{"compound": "CrO5Se", "space_group": "P-1", "method": "r2SCAN shifted to the HSE06 gap", "refractive index at 589 nm (along c)": 0.30, "refractive index at 589 nm (nearly perpendicular to the ac plane)": 2.15, "refractive index at 589 nm (at 20° from a)": 2.16}
{"compound": "CeK4La3Te8", "space_group": "R-3m", "method": "r2SCAN+rVV10 shifted to the HSE06 gap", "refractive index at 589 nm (across c)": 2.52, "refractive index at 589 nm (along c)": 2.34}
{"compound": "C13H18ClNO2S", "space_group": "P-1", "method": "r2SCAN+rVV10 shifted to the HSE06 gap", "refractive index at 589 nm (at 51° from a)": 1.61, "refractive index at 589 nm (at 34° from b)": 1.76, "refractive index at 589 nm (at 41° from a)": 1.81}
{"compound": "AgC2O6Pb", "space_group": "C2/c", "method": "r2SCAN shifted to the HSE06 gap", "refractive index at 589 nm (at 14° from a)": 1.61, "refractive index at 589 nm (along b)": 1.51, "refractive index at 589 nm (at 24° from c)": 1.80}
{"compound": "CsH4O5Sb", "space_group": "P-1", "method": "r2SCAN shifted to the HSE06 gap", "refractive index at 589 nm (at 18° from a)": 1.63, "refractive index at 589 nm (nearly perpendicular to the ac plane)": 1.64, "refractive index at 589 nm (at 8° from c)": 1.65}
{"compound": "Sm2GeB2O8", "space_group": "Pbcn", "method": "r2SCAN shifted to the HSE06 gap", "refractive index at 589 nm (along a)": 1.88, "refractive index at 589 nm (along b)": 1.84, "refractive index at 589 nm (along c)": 1.84}
{"compound": "CuPr2S5Tm", "space_group": "Cmc21", "method": "r2SCAN shifted to the HSE06 gap", "refractive index at 589 nm (along a)": 2.63, "refractive index at 589 nm (along b)": 2.94, "refractive index at 589 nm (along c)": 2.61}
{"compound": "Cl12Li2Sr5", "space_group": "C2/m", "method": "r2SCAN+rVV10 shifted to the HSE06 gap", "refractive index at 589 nm (along b)": 1.68, "refractive index at 589 nm (nearly perpendicular to the bc plane)": 1.70, "refractive index at 589 nm (at 9° from c)": 1.70}